First-principles data

Q: What does RPBE on rescaled r2SCAN geometries give for an excess helium atom in a-W2N (one supercell, rate-limiting saddle of the lowest-barrier percolating path, W at 1.74 Å and N at 1.86 and 1.98 Å nearby, without ZPE) (remark: not checked against measurements; for H in metallic glasses such barriers are mostly above the measured ones; a learned potential made the glass)?
A: The permeation activation energy E_perm per helium atom, from the gas phase is 4.37 eV and the diffusion activation energy is 3.34 eV.

Task: estimate the PBEsol result for polar o-ZrO2 co-doped on the cation sublattice with Sr (3.12%) and W (3.12%) (fully relaxed, one Zr30SrWO64 SQS, lowest unconstrained polarization switching pathway found for 32 f.u.) (remark: not checked against measurements).
Answer: polarisation switching barrier 17.8 meV per formula unit

Q: What does DD-r2SCAN give for Be on Ga's site next to Li on Ga's site in β-Ga2O3 (C2/m) (in its lowest form at each charge) (remark: not checked against measurements)?
A: The relaxation volume in charge state -2 with the Fermi level at the valence band maximum is -2.5 Å^3 and the Ω_rel for q = -2 with EF at the conduction-band minimum is -16.9 Å^3.

Task: estimate the r2SCAN-D4//rev-vdW-DF2 result for solid Al(C4H11N)(StBu)3 (C4H11N has SMILES CCN(C)C) (molecular crystal, space group Pbca, 8 formula units per primitive cell) (remark: the same calculation in rev-vdW-DF2 missed its lab check on differences between like compounds).
Answer: electronic energy change on sublimation (no vibrational terms) 125.1 kJ/mol, Δ_subH at 298 K (approximated by static Δ_subE − 2RT) 120.2 kJ/mol and DFT-D4 dispersion term in the electronic sublimation energy 84.4 kJ/mol

Task: estimate the r2SCAN+rVV10//rev-vdW-DF2 result for the reaction WO2Cl2(g) + 2 NH3(g) → W(s) + N2(g) + 2 HCl(g) + 2 H2O(g) (remark: this method missed its lab check, putting depositions too far uphill).
Answer: electronic contribution to the reaction energy 2.54 eV, Gibbs free energy of reaction at 200 °C and 1 bar partial pressure of each gas 1.06 eV, Gibbs free energy of reaction at 300 °C and 1 bar partial pressure of each gas 0.81 eV and Gibbs free energy of reaction at 400 °C and 1 bar partial pressure of each gas 0.55 eV

Q: What does TASK on r2SCAN geometries give for Sb-doped MgZnO2 (Pmc2₁), 6.25% Sb_Mg, 1.3×10²¹ cm⁻³ (ordered alloy host, neutral dopants in a periodic supercell, lattice fixed at undoped r2SCAN values, Cs site, without spin-orbit coupling) (remark: not checked against measurements; another form is close in energy, and other methods may prefer it)?
A: The Ev(doped) − Ev(undoped) for the lowest sublevel of the split edge is -0.117 eV, the share of the valence-band-edge spectral weight in the lowest split level is 45 %, the energy shift upon doping of the second-lowest component of the split valence band maximum is 0.113 eV and the spectral weight in the next-to-lowest level arising from valence band edge splitting is 38 %.

Task: estimate the r2SCAN-D4//ωB97X-D3(BJ) result for the gas-phase dissociative ionization e⁻ + CoCp(CO)(thf) → CoCp(thf)⁺ + CO + 2 e⁻ (thf: tetrahydrofuran) (remark: not checked against measurements; a ground state's spin is unsure).
Answer: thermochemical onset at 0 K 7.40 eV

Task: estimate the r²SCAN result for vanadium at the Σ9 (114)[1-10] symmetric tilt grain boundary in bcc molybdenum (Γ = 1/0.84 atoms/nm²) (remark: not checked against measurements).
Answer: surface binding energy of the solute relative to a substitutional site in bulk Mo, negative for binding, for the site inherited from the cleaved boundary 0.08 eV

Task: estimate the r2SCAN ΔSCF on r2SCAN+rVV10 geometries result for an N atom (bonded to 2 C and Hf, and to Si of the surface) of intact adsorbed HfCp(NMe2)3 on Si(100)-(2×1) with the dangling bond of every dimer atom saturated by one F (surface concentration Γ = 0.85 nm⁻²) (remark: not checked against measurements; partly dissociated, with a bond stretched by over 18%; at best metastable, as a reacted form is lower).
Answer: core-level N 1s binding-energy shift relative to N bonded to 2 C and Hf in gaseous HfCp(NMe2)3, a mean over 3 such atoms 2.06 eV, initial state contribution to the N 1s XPS shift relative to N bonded to 2 C and Hf in HfCp(NMe2)3 vapour, mean of 3 such atoms 3.54 eV and ΔEFS, final-state part of the N 1s CLS referenced to N bound to 2 C and Hf in gaseous CpHf(NMe2)3, mean of 3 such atoms -1.48 eV

Task: estimate the r2SCAN+rVV10 result for O2 on fluorinated α-Al2O3(1-102) with a terminal F coverage of 8.2 nm⁻² and a bridging F coverage of 8.2 nm⁻² (molecular adsorbate, areal density 0.82 nm⁻²) (remark: the surface is metastable, as it has a lower form).
Answer: nearest nonbonded approach of adsorbate O to surface F 2.83 Å and maximum adsorption-induced O–O bond length change -0.001 Å

Q: What does RPBE on r2SCAN+rVV10 geometries give for a shorted capacitor of monoclinic (P21/c) HfO2 (001) between RuAl(110) electrodes (8 cation planes thick, clamped to the polar phase's lattice, twofold axis a along the polar phase's long axis, CsCl-type RuAl strained to fit the film, abrupt single-domain model) (remark: the same calculation in HSE06 missed its lab check)?
A: The (φn,top + φn,bottom)/2 is 1.42 eV and the p-type SBH (average of both contacts) is 2.83 eV.

Task: estimate the DD-PBE0 result for amorphous indium hafnium oxide (In:Hf = 5:1 in atomic ratio) with interstitial hydrogen (Fermi energy at EC, chemical potential set by ½H2) (remark: a learned potential made the glass; the activation energy is too high, to judge by measurements on In-Ga-Zn oxides).
Answer: standard deviation among samples of the sum E_f(most stable site) + long-range Em, charge +1 0.06 eV